{"formula": "cadmoselite (cadmium selenide)", "case": "zinc at an interstitial site", "xc": "r2SCAN+rVV10 with HSE06 band edges", "remark": "a further charge may be stable; a lower state may be missing; the guest may have taken a host atom's site", "highest stable charge [e]": 2}
{"formula": "bare C54-TiSi2(001)", "case": "Cl atom (bonded to Si; Cl-Si 2.05 Å; one of 2 alike) of intact adsorbed Si2Cl6, coverage 0.64 per nm²", "xc": "PBEsol ΔSCF on r2SCAN+rVV10 geometries", "remark": "its lab check passed, but had no case like this; the thin slab distorts; the surface is metastable, as it has a lower form; partly dissociated, with a bond stretched by over 18%; at best metastable, as a reacted form is lower; a bond of the surface opens; a charge-transfer final state, so the main line may lie higher", "core-level Cl 2p3/2 binding energy (from the Fermi level, calibrated to one measured line) [eV]": 199.81}
{"formula": "bare W(110)", "case": "C atom (in C2H5; bonded to 2 H and C, and to 3 W of the surface) of reacted GaEt3 (split into C4H10Ga (on W) and C2H5 (on W)), coverage 0.88 per nm²", "xc": "PBEsol ΔSCF on r2SCAN+rVV10 geometries", "remark": "its lab check passed, but had no case like this; other products may be lower", "core-level C 1s binding energy (from the Fermi level, calibrated to one measured line) [eV]": 285.11}
{"formula": "methylated amorphous SiO₂ with 2.8 Si-CH₃/nm² and 1.4 OH/nm² (model of SiOCH)", "case": "H2 adsorbed on a full inhibitor layer of (dimethylamino)trimethylsilane (bound by SiMe3(NMe2) + H* → SiC3H9* + C2H7N; 0.7 per nm²), cell footprint 1.45 nm²", "xc": "ωB97M-V//r2SCAN+rVV10", "remark": "r2SCAN+rVV10 missed its lab check on layers' densities and losses; one patch of a glass that a learned potential made; the slab may have a lower form", "molecular adsorption energy (negative if bound) [eV]": -0.04}
{"formula": "amorphous InZnO_x (In/Zn = 1/3)", "case": "In atom (bonded to 6 O; 2.58 Å from the defect) at interstitial H (charge -1; as a hydroxyl; nearest metals Zn at 2.2 Å, Zn at 2.3 Å, In at 2.5 Å, In at 2.6 Å and In at 2.6 Å)", "xc": "HSE06 on r2SCAN geometries", "remark": "such values missed their lab check, which had only other elements; a learned potential made the glass; it may ionize in a larger cell; metals trap two of the electrons, and in HSE06 such forms are almost never as stable as charge +1; includes a lasting rearrangement of the glass", "quadrupole coupling C_Q of ¹¹⁵In [MHz]": 158}
{"formula": "a-In-Ga-Zn-O (In:Ga:Zn = 1:3:2) containing an H_i defect", "case": "q = +1, hydroxyl, r(O–Ga) = 1.91 Å, r(O–Zn) = 2.07 Å, r(H···O) = 2.04 Å for the next-nearest O", "xc": "r2SCAN", "remark": "a learned potential made the glass; this method's wavenumbers just missed their lab check", "harmonic O-H stretch wavenumber [cm-1]": 3613, "O-H bond length [Å]": 0.971, "Bader charge of H [e]": 0.57}
{"formula": "polar orthorhombic (Pca21) HfO₂ with Sc on 6.25% of the cation sites and Nb on 6.25% of the cation sites", "case": "zero external stress, random alloy modelled by one Hf₂₈Sc₂Nb₂O₆₄ SQS", "xc": "HSE06", "remark": "not checked against measurements", "lattice constant a [Å]": 5.239, "lattice constant b [Å]": 5.020, "lattice constant c [Å]": 5.052}
{"formula": "amorphous InZnO_x (In/Zn = 5/1)", "case": "O atom (bonded to 3 In and 1 Zn at 2.08 to 2.27 Å), pristine, quenched model 2", "xc": "LAK on r2SCAN geometries", "remark": "such values missed their lab check; a learned potential made the glass", "quadrupole coupling C_Q of ¹⁷O [MHz]": -1.88}
{"formula": "reaction RuH2(PF3)4(g) → Ru(s) + 4 PF3(g) + H2(g)", "xc": "ωB97M(2) with measured sublimation enthalpies", "remark": "the same calculation in ωB97M-V missed its lab check", "reaction enthalpy at 298 K [eV]": 2.57}
{"formula": "the transition state of the gas-phase reaction HfCpCl3 + Si(OH)(OSiH3)3 → HfCp(OH)Cl2 + SiCl(OSiH3)3", "case": "singlet path; second reactant: a molecular model of a lone silanol; surface modeled: silica", "xc": "ωB97X-D3(BJ)", "remark": "another of the model's groups binds in the highest saddle, which may lie too low", "Si-Cl distance (forming bond) [Å]": 2.16, "Si-Cl Mayer bond order (forming bond)": 0.85}
{"formula": "adsorbed SiH₄ on the silicon-terminated (111) surface of CoSi₂ already bearing 6.3 CH₂CHCH₂ per square nanometer", "case": "1.12 nm² of surface per periodic cell", "xc": "RPBE//rev-vdW-DF2", "remark": "the same calculation in rev-vdW-DF2 missed its lab check on clean surfaces; the surface itself rearranges; the search may have missed a lower arrangement of the layer", "adsorption energy (negative if bound) [eV]": 0.11, "change in adsorption energy from the clean surface (positive if weaker) [eV]": 0.02}
{"formula": "gas-phase reaction TeHMe → TeMe + H", "xc": "a collision-limit estimate on CCSD(T)//PBE0-D3(BJ)", "remark": "not checked against measurements; spin-orbit coupling is treated only roughly", "log10 of an upper bound on the high-pressure rate constant in s⁻¹ (200 °C)": -13.8, "log10 of an upper bound on the high-pressure rate constant in s⁻¹ (300 °C)": -8.6, "log10 of an upper bound on the high-pressure rate constant in s⁻¹ (400 °C)": -5.0}
{"formula": "tetragonal CaAl₄", "sg": "I4/mmm", "case": "interstitial aluminum", "xc": "r2SCAN + dilute-defect thermodynamics", "remark": "not checked against measurements", "effective formation energy at low temperature (stoichiometric crystal) [eV]": 2.10}
{"formula": "F on O's site in amorphous InGaZnO4", "case": "charge -1, as a fluoride ion, with two electrons trapped near it, with F bonded to Ga at 2.02 Å, Zn at 2.08 Å, Zn at 2.13 Å", "xc": "r2SCAN", "remark": "a learned potential made the glass; the ion has left its site, so it's more like an interstitial near a neutral vacancy", "highest harmonic wavenumber of the defect's atoms, with the host held [cm-1]": 397, "Bader charge of that F [e]": -0.81}
{"formula": "cubic titanium nitride", "sg": "Fm3̄m", "case": "random distribution of H on the N sublattice, 6% of N sites, equivalent to 2.9 per 100 total lattice sites", "xc": "PBEsol", "density [g/cm³]": 5.45, "volume change from the perfect crystal with as many sites (uncertain by 0.5 points or more) [%]": -0.1}
{"formula": "the reaction SiICH3* → SiCH3* + I* on Si-terminated hexagonal MoSi2(10-11)", "xc": "rev-vdW-DF2", "remark": "not checked against measurements; the surface itself rearranges", "reaction energy (each species adsorbed separately) [eV]": -0.59}
{"formula": "reaction Pt(CH2)(CH3)(cod)* → Pt(CH3)(cod)* + CH2* on Si-terminated PtSi(011) (axes b < a < c)", "case": "cod: 1,5-cyclooctadiene", "xc": "optB88-vdW//rev-vdW-DF2", "remark": "the same calculation in rev-vdW-DF2 missed its lab check", "activation barrier from the adsorbed reactant [eV]": 0.96}
{"formula": "amorphous In-Ga-Zn oxide (In:Ga:Zn = 10:1:1)", "case": "O atom (bonded to 4 In at 2.17 to 2.36 Å), defect-free, quenched sample 4", "xc": "r2SCAN", "remark": "such values missed their lab check; a learned potential made the glass", "quadrupole coupling C_Q of ¹⁷O [MHz]": 2.44, "field-gradient asymmetry η": 0.68}
{"formula": "stack of MoSe2, MoSe2 and WSe2 (bottom to top) in AbA BcB CaC stacking", "case": "stacking order: bottom → top, anions: uppercase, in-plane lattices: strained to match", "xc": "rev-vdW-DF2", "remark": "not checked against measurements", "calculated band gap [eV]": 1.01}
{"formula": "Y-doped anatase TiO₂ with 2 Y substituting for Ti and 1 oxygen vacancy per 12 formula units", "case": "energetically most favorable arrangement found, stress-free cell (P1), referred to ideal anatase axes with a ≤ b, mechanically clamped single-domain response at 0 K", "xc": "r2SCAN+rVV10 with PBEsol's Born charges and ε∞", "remark": "this method missed its lab check; the cell is polar, so this may be a frozen ferroelectric's response", "mean static permittivity": 33.0, "static permittivity along a": 46.8, "static permittivity along b": 30.2, "static permittivity along c": 22.1}
{"formula": "wurtzite ZnO", "sg": "P63mc", "case": "interstitial Mg", "xc": "HSE06", "distance from the Mg atom to its nearest neighbour, O (charge +2) [Å]": 1.93}
{"formula": "amorphous GaZnO_x (Ga/Zn = 1/1)", "case": "O atom (bonded to 2 Ga and 1 Zn at 1.85 to 1.95 Å) (the lower in coupling of 2 such), pristine, quenched model 1", "xc": "LAK on r2SCAN geometries", "remark": "such values missed their lab check; a learned potential made the glass", "quadrupole coupling C_Q of ¹⁷O [MHz]": -2.92}
{"formula": "trigonal Ga₃Ni₂", "sg": "P3̄m1", "xc": "HSE06", "remark": "not checked against measurements", "Fermi surface area summed over both spins [Å⁻²]": 24.2, "mean Fermi velocity [×10⁵ m/s]": 10.3, "density of states at the Fermi level [states/(eV atom)]": 0.220}
{"formula": "single gas-phase pair of neutral Al and Tl atoms", "case": "lowest-energy electronic solution found, vs. two non-interacting atoms", "xc": "scalar-relativistic LDA", "remark": "not checked against measurements", "interaction energy (0.25 Å apart) [eV]": 9860.7, "interaction energy (0.3 Å apart) [eV]": 6330.5, "interaction energy (0.35 Å apart) [eV]": 4269.6, "interaction energy (0.4 Å apart) [eV]": 2982.5, "interaction energy (0.45 Å apart) [eV]": 2128.2, "interaction energy (0.5 Å apart) [eV]": 1545.7}